DFT results

[DFT-r2SCAN] calcium-doped HfO2 in the polar Pca2_1 phase, Ca on 3.12% of cation sites with compensating V_O on 1.56% of O sites, stress-free, one Hf31CaO63 SQS, monodomain, 1 = long axis, 3 = polarization direction with fluorite as the nonpolar reference (remark: not checked against measurements): piezoelectric constant d33 = -1.4 pm/V, piezoelectric constant d31 = -3.2 pm/V, piezoelectric constant d32 = -2.0 pm/V, piezoelectric constant d15 = -3.1 pm/V, piezoelectric constant d24 = 6.2 pm/V, piezoelectric constant d33,f of a clamped film (along c) = -2.94 pm/V
[DFT-r2SCAN] wurtzite Ga0.75Sc0.25N doped with 2.08% Y on the cation sites, zero stress, one Ga35Sc12YN48 special quasirandom structure (SQS), single-domain (remark: the same calculation in r2SCAN+rVV10 missed its lab check): piezoelectric constant d33 = 9.1 pm/V, piezoelectric constant d31 = -3.7 pm/V, piezoelectric constant d15 = -3.4 pm/V, piezoelectric constant d33,f of a clamped film (along c) = 5.82 pm/V
[DFT (LDA)] polar orthorhombic (Pca2_1) ZrO2, Y on 6.25% of cation sites, Ti on 3.12% of cation sites, compensating O vacancies on 1.56% of O sites, stress-free, one Zr29Y2TiO63 SQS, monodomain, 1 = long axis, 3 = polarization direction with fluorite as the nonpolar reference (remark: not checked against measurements; uncertain, as one strain is very soft; functionals disagree widely): piezoelectric constant d33 = -3.1 pm/V
[DFT-PBEsol] polar orthorhombic ZrO2 (space group Pca2_1) with 6.25% of the cations replaced by La and 3.12% by W, stress-free, one Zr29La2WO64 SQS, monodomain, 1 = long axis, 3 = polarization direction with fluorite as the nonpolar reference (remark: not checked against measurements): piezoelectric constant d33 = -3.2 pm/V, piezoelectric constant d31 = -4.1 pm/V, piezoelectric constant d32 = -2.5 pm/V, piezoelectric constant d15 = -3.7 pm/V, piezoelectric constant d24 = 10.0 pm/V, piezoelectric constant d33,f of a clamped film (along c) = -5.31 pm/V
[r²SCAN+rVV10] wurtzite AlN co-doped with Mg (8.33% of cation sites) and Sn (8.33% of cation sites), zero stress, one Al40Mg4Sn4N48 special quasirandom structure (SQS), single-domain (remark: this method missed its lab check): piezoelectric constant d33 = 6.6 pm/V, piezoelectric constant d31 = -2.7 pm/V, piezoelectric constant d15 = -3.3 pm/V, piezoelectric constant d33,f of a clamped film (along c) = 4.87 pm/V
[DFT (LDA)] wurtzite Al0.67Sc0.33N doped with 8.33% Lu on the cation sites, zero stress, one Al28Sc16Lu4N48 special quasirandom structure (SQS), single-domain (remark: the same calculation in r2SCAN+rVV10 missed its lab check): piezoelectric constant d33 = 47.2 pm/V, piezoelectric constant d31 = -17.0 pm/V, piezoelectric constant d15 = -2.4 pm/V, piezoelectric constant d33,f of a clamped film (along c) = 18.19 pm/V
[r²SCAN+rVV10] zirconium-doped wurtzite GaN (12.5% of the cation sites) with 4.17% compensating cation vacancies, zero stress, one Ga40Zr6N48 special quasirandom structure (SQS), single-domain (remark: this method missed its lab check): piezoelectric constant d33 = 7.5 pm/V, piezoelectric constant d31 = -2.7 pm/V, piezoelectric constant d15 = -3.2 pm/V, piezoelectric constant d33,f of a clamped film (along c) = 5.54 pm/V
[r²SCAN+rVV10] wurtzite GaN with Zn on 16.7% of the cation sites and Ti on 16.7% of the cation sites, stress-free, one quasi-random Ga32Zn8Ti8N48 cell, single domain (remark: this method missed its lab check): piezoelectric constant d33 = 4.5 pm/V, piezoelectric constant d31 = -2.1 pm/V, piezoelectric constant d15 = -2.9 pm/V, piezoelectric constant d33,f of a clamped film (along c) = 3.03 pm/V
[r²SCAN+rVV10] wurtzite AlN co-doped with Be (12.5% of cation sites) and Zr (12.5% of cation sites), zero stress, one Al36Be6Zr6N48 special quasirandom structure (SQS), single-domain (remark: this method missed its lab check; linear only in small strains; functionals disagree widely): piezoelectric constant d33 = 6.0 pm/V, piezoelectric constant d33,f of a clamped film (along c) = 3.02 pm/V
[DFT-r2SCAN] wurtzite ZnO doped with 4.17% Be on the cation sites, zero stress, one Zn46Be2O48 special quasirandom structure (SQS), single-domain (remark: the same calculation in r2SCAN+rVV10 missed its lab check): piezoelectric constant d33 = 10.8 pm/V, piezoelectric constant d31 = -5.4 pm/V, piezoelectric constant d15 = -12.2 pm/V, piezoelectric constant d33,f of a clamped film (along c) = 5.43 pm/V
[DFT (LDA)] vacancy-compensated ZrO2:Y (space group Pca21, 6.25 at.% Y on a cation basis, 1.56% of O sites empty, dopants filling neighboring cation planes ⊥ c in turn), stress-free Zr30Y2O63 cell, monodomain, 1 = long axis, 3 = polarization direction with fluorite as the nonpolar reference (remark: not checked against measurements): piezoelectric constant d33 = -1.2 pm/V, piezoelectric constant d31 = 4.4 pm/V, piezoelectric constant d32 = -5.3 pm/V, piezoelectric constant d15 = 1.5 pm/V, piezoelectric constant d24 = 14.3 pm/V, piezoelectric constant d33,f of a clamped film (along c) = -1.75 pm/V
[DFT-r2SCAN] wurtzite AlN co-doped with B (16.7% of cation sites) and Y (16.7% of cation sites), zero stress, one Al32B8Y8N48 special quasirandom structure (SQS), single-domain (remark: the same calculation in r2SCAN+rVV10 missed its lab check): piezoelectric constant d33 = 9.4 pm/V, piezoelectric constant d31 = -4.2 pm/V, piezoelectric constant d15 = -3.7 pm/V, piezoelectric constant d33,f of a clamped film (along c) = 6.20 pm/V
[r²SCAN+rVV10] germanium-doped wurtzite Al0.67Sc0.33N (12.5% of the cation sites) with 4.17% compensating cation vacancies, zero stress, one Al24Sc16Ge6N48 special quasirandom structure (SQS), single-domain (remark: this method missed its lab check): piezoelectric constant d33 = 16.9 pm/V, piezoelectric constant d31 = -5.7 pm/V, piezoelectric constant d15 = -2.8 pm/V, piezoelectric constant d33,f of a clamped film (along c) = 10.88 pm/V
[DFT (LDA)] wurtzite AlN with Be on 4.17% of the cation sites and Zr on 4.17% of the cation sites, stress-free, one quasi-random Al44Be2Zr2N48 cell, single domain (remark: the same calculation in r2SCAN+rVV10 missed its lab check): piezoelectric constant d33 = 7.5 pm/V, piezoelectric constant d31 = -3.0 pm/V, piezoelectric constant d15 = -3.2 pm/V, piezoelectric constant d33,f of a clamped film (along c) = 5.40 pm/V
[DFT-r2SCAN] polar orthorhombic (Pca21) Hf0.25Zr0.75O2 with uncompensated vacancies on 4.69% of the O sites, stress-free, one quasi-random Zr24Hf8O61 cell, single domain, axis 1 the long one and 3 along the polarization as counted from fluorite (remark: not checked against measurements): piezoelectric constant d33 = -4.3 pm/V, piezoelectric constant d31 = -2.3 pm/V, piezoelectric constant d32 = -2.3 pm/V, piezoelectric constant d15 = -2.9 pm/V, piezoelectric constant d24 = 7.9 pm/V, piezoelectric constant d33,f of a clamped film (along c) = -5.80 pm/V
[r²SCAN+rVV10] polar orthorhombic (Pca21) Hf0.5Zr0.5O2 with Al on 6.25% of the cation sites, Si on 3.12% of the cation sites and compensating vacancies on 1.56% of the O sites, stress-free, one quasi-random Zr15Hf14Al2SiO63 cell, single domain, axis 1 the long one and 3 along the polarization as counted from fluorite (remark: not checked against measurements; the polar phase is strongly distorted; uncertain, as one strain is very soft): piezoelectric constant d33 = -2.7 pm/V, piezoelectric constant d31 = -5.0 pm/V, piezoelectric constant d32 = -1.8 pm/V, piezoelectric constant d15 = -12.5 pm/V, piezoelectric constant d24 = 11.1 pm/V
[DFT-HSE06] orthorhombic Pca2_1 ZrO2:Si with Si on 6.25% of cation sites and the dopants put into adjacent cation planes in turn, the planes normal to the polar phase's c axis, stress-free Zr30Si2O64 cell, monodomain, 1 = long axis, 3 = polarization direction with fluorite as the nonpolar reference (remark: not checked against measurements): piezoelectric constant d33 = -2.2 pm/V, piezoelectric constant d31 = -7.2 pm/V, piezoelectric constant d32 = -2.7 pm/V, piezoelectric constant d15 = -9.7 pm/V, piezoelectric constant d24 = 7.7 pm/V, piezoelectric constant d33,f of a clamped film (along c) = -4.37 pm/V
[DFT (LDA)] polar orthorhombic (Pca21) ZrO2 with S on 6.25% of the anion sites, stress-free Zr32O60S4 cell, monodomain, 1 = long axis, 3 = polarization direction with fluorite as the nonpolar reference (remark: not checked against measurements): piezoelectric constant d33 = -5.3 pm/V, piezoelectric constant d31 = 4.2 pm/V, piezoelectric constant d32 = -8.3 pm/V, piezoelectric constant d15 = -3.0 pm/V, piezoelectric constant d24 = 12.2 pm/V, piezoelectric constant d33,f of a clamped film (along c) = -6.95 pm/V
[DFT-HSE06] polar orthorhombic (Pca2_1) Hf0.5Zr0.5O2, Al on 12.5% of cation sites, Si on 6.25% of cation sites, compensating O vacancies on 3.12% of O sites, stress-free, one Hf13Zr13Al4Si2O62 SQS, monodomain, 1 = long axis, 3 = polarization direction with fluorite as the nonpolar reference (remark: not checked against measurements; the polar phase is strongly distorted; uncertain, as one strain is very soft; functionals disagree widely): piezoelectric constant d33 = -1.8 pm/V
[r²SCAN+rVV10] wurtzite Al0.75Sc0.25N co-doped with Mg (8.33% of cation sites) and Si (8.33% of cation sites), zero stress, one Al28Sc12Si4Mg4N48 special quasirandom structure (SQS), single-domain (remark: this method missed its lab check): piezoelectric constant d33 = 15.6 pm/V, piezoelectric constant d31 = -5.7 pm/V, piezoelectric constant d15 = -2.8 pm/V, piezoelectric constant d33,f of a clamped film (along c) = 9.53 pm/V
[r²SCAN+rVV10] wurtzite Zn0.67Mg0.33O:Na (4.17% of cation sites) with compensating O vacancies (2.08% of O sites), zero stress, one Zn30Mg16Na2O47 special quasirandom structure (SQS), single-domain (remark: this method missed its lab check): piezoelectric constant d33 = 18.8 pm/V, piezoelectric constant d31 = -8.2 pm/V, piezoelectric constant d15 = -11.4 pm/V, piezoelectric constant d33,f of a clamped film (along c) = 9.14 pm/V
[DFT-HSE06] polar orthorhombic (Pca21) HfO2 with N on 1.56% of the anion sites and F on 1.56% of the anion sites, stress-free Hf32O62NF cell, monodomain, 1 = long axis, 3 = polarization direction with fluorite as the nonpolar reference (remark: not checked against measurements): piezoelectric constant d33 = -1.4 pm/V, piezoelectric constant d31 = -3.8 pm/V, piezoelectric constant d32 = -1.5 pm/V, piezoelectric constant d15 = -3.4 pm/V, piezoelectric constant d24 = 5.3 pm/V, piezoelectric constant d33,f of a clamped film (along c) = -2.83 pm/V
[r²SCAN+rVV10] wurtzite AlN doped with 8.33% Sb on the cation sites, zero stress, one Al44Sb4N48 special quasirandom structure (SQS), single-domain (remark: this method missed its lab check): piezoelectric constant d33 = 3.3 pm/V, piezoelectric constant d31 = -1.7 pm/V, piezoelectric constant d15 = -1.2 pm/V, piezoelectric constant d33,f of a clamped film (along c) = 2.32 pm/V
[DFT-PBEsol] polar orthorhombic (Pca2_1) ZrO2, Gd on 12.5% of cation sites, Si on 6.25% of cation sites, compensating O vacancies on 3.12% of O sites, stress-free, one Zr26Gd4Si2O62 SQS, monodomain, 1 = long axis, 3 = polarization direction with fluorite as the nonpolar reference (remark: not checked against measurements; the polar phase is strongly distorted; functionals disagree widely): piezoelectric constant d33 = -3.6 pm/V, piezoelectric constant d33,f of a clamped film (along c) = -1.75 pm/V